Relaxed structures from a DFT study of perovskite SrTiO3 with 4 Ba for Sr in 8 formula units; one quasi-random cell, (110) film at 0% biaxial strain

They can include metastable forms, forms that only their symmetry keeps from distorting, and reference structures, such as a clean host or a free molecule. Many lattices were held, and may come from another functional. Learned potentials proposed many of the starting structures, and made any amorphous part.

A crystal, started in the perovskite structure (BaSrTi2O6), relaxed in PBEsol while clamped as a (110) film:
{"group": "Cc", "cell": {"a": 11.152, "b": 11.147, "c": 7.882, "beta": 90.13}, "sites": [["Ba", "4a", 0.2491, 0.2499, 0.0049], ["Ba", "4a", 0.4988, 0.0001, 0.0051], ["O", "4a", 0.0023, 0.2457, 0.999], ["O", "4a", 0.0059, 0.2465, 0.4988], ["O", "4a", 0.1271, 0.1226, 0.2511], ["O", "4a", 0.1284, 0.1239, 0.7469], ["O", "4a", 0.1315, 0.3744, 0.7483], ["O", "4a", 0.1317, 0.3741, 0.2529], ["O", "4a", 0.2503, 0.0016, 0.4988], ["O", "4a", 0.2579, 0.4979, 0.499], ["O", "4a", 0.3777, 0.1281, 0.2524], ["O", "4a", 0.3778, 0.128, 0.7483], ["O", "4a", 0.381, 0.3765, 0.7489], ["O", "4a", 0.3822, 0.3778, 0.2496], ["Sr", "4a", 0.2461, 0.2494, 0.5082], ["Sr", "4a", 0.4968, 0.4999, 0.0078], ["Ti", "4a", 0.2425, 0.0002, 0.259], ["Ti", "4a", 0.247, 0.4996, 0.2596], ["Ti", "4a", 0.4946, 0.2526, 0.2597], ["Ti", "4a", 0.4948, 0.2525, 0.7588]]}

A crystal, started in the perovskite structure (BaSrTi2O6), relaxed in r2SCAN+rVV10 while clamped as a (110) film:
{"group": "Cc", "cell": {"a": 11.179, "b": 11.173, "c": 7.9, "beta": 90.13}, "sites": [["Ba", "4a", 0.2492, 0.2499, 0.0047], ["Ba", "4a", 0.499, 0.0001, 0.0049], ["O", "4a", 0.0018, 0.2454, 0.9988], ["O", "4a", 0.0058, 0.2461, 0.4987], ["O", "4a", 0.1269, 0.1223, 0.2514], ["O", "4a", 0.128, 0.1234, 0.7473], ["O", "4a", 0.1317, 0.3744, 0.7483], ["O", "4a", 0.1318, 0.3742, 0.2534], ["O", "4a", 0.2496, 0.0018, 0.4987], ["O", "4a", 0.258, 0.4978, 0.4987], ["O", "4a", 0.3774, 0.1285, 0.253], ["O", "4a", 0.3776, 0.1285, 0.7484], ["O", "4a", 0.3812, 0.3766, 0.7489], ["O", "4a", 0.3822, 0.3776, 0.2501], ["Sr", "4a", 0.2468, 0.2496, 0.5075], ["Sr", "4a", 0.4974, 0.4999, 0.007], ["Ti", "4a", 0.2423, 0.0002, 0.2589], ["Ti", "4a", 0.2473, 0.4997, 0.2597], ["Ti", "4a", 0.4946, 0.2528, 0.2596], ["Ti", "4a", 0.4948, 0.2528, 0.7588]]}

A crystal, started in the perovskite structure (BaSrTi2O6), relaxed in LDA while clamped as a (110) film:
{"group": "Cc", "cell": {"a": 11.035, "b": 11.034, "c": 7.802, "beta": 90.05}, "sites": [["Ba", "4a", 0.2498, 0.2499, 0.0042], ["Ba", "4a", 0.4996, 0, 0.0043], ["O", "4a", 0.0012, 0.2457, 0.0005], ["O", "4a", 0.0051, 0.2463, 0.5004], ["O", "4a", 0.1259, 0.1228, 0.2521], ["O", "4a", 0.127, 0.1239, 0.7482], ["O", "4a", 0.1302, 0.3737, 0.7489], ["O", "4a", 0.1304, 0.3734, 0.2536], ["O", "4a", 0.2492, 0.0017, 0.5004], ["O", "4a", 0.2571, 0.4978, 0.5005], ["O", "4a", 0.3763, 0.1276, 0.2534], ["O", "4a", 0.3765, 0.1275, 0.7489], ["O", "4a", 0.3799, 0.3768, 0.7497], ["O", "4a", 0.3809, 0.3779, 0.2508], ["Sr", "4a", 0.2478, 0.2496, 0.5065], ["Sr", "4a", 0.4983, 0.4999, 0.0062], ["Ti", "4a", 0.2448, 0.0001, 0.2569], ["Ti", "4a", 0.2493, 0.4998, 0.2573], ["Ti", "4a", 0.4969, 0.2524, 0.2574], ["Ti", "4a", 0.4971, 0.2524, 0.7568]]}
